DFT results

Crystal	Symmetry	Theory	Result
Ba4SrAu2O8	I4/mmm	HSE06 hybrid DFT	theoretical Eg^dir 2.79 eV; theoretical Eg^SOC 2.83 eV
TiV2O4	Fd-3m	HSE06 hybrid DFT	theoretical Eg^dir 2.26 eV; D_calc 4.64 g/cc; formation energy with respect to competing phases -10 meV per atom